Simulation summary

PET-OMAD-S (machine-learned potential) run on Ti2InN MAX phase, Cd dopant on an In site, 1 in 8 finished: substitution energy = 0.32 eV
MACE-MPA-0 (machine-learned potential) run on Mo1 S1 Se3 Ta1 [P3m1], Sb dopant on a S site (next to 3 Mo), 1 in 6 (remark: doubtful: it includes the strain energy of another functional's geometry) finished: substitution energy = 1.81 eV
hybrid DFT (HSE06) run on CuSi2P3 [Cc], Se substituting for P (site 2 of 3), 1 in 18 finished: substitution energy = 1.12 eV
DFT (r2SCAN) run on Al1 Cu1 Pt2 [P4/mmm], Ag dopant on a Cu site, 1 in 8 finished: substitution energy = 0.91 eV
DFT (r2SCAN) run on Al5 As4 In2 P3 [R3m], Sn dopant on a P site (next to 4 Al), 1 in 9 finished: substitution energy = 2.75 eV
hybrid DFT (HSE06) run on Sr2SnO4 [P42/ncm], P substituting for Sn, 1 in 4 finished: substitution energy = 1.39 eV
DFT (PBEsol) run on Sc3AlN2 [P63/mmc], O substituting for N, 1 in 16 finished: substitution energy = -2.38 eV
AM05 run on cubic antiperovskite Ca3GeO [Pm-3m], Cu substituting for Ca, 1 in 21 (remark: doubtful: it includes the strain energy of another functional's geometry) finished: substitution energy = 2.95 eV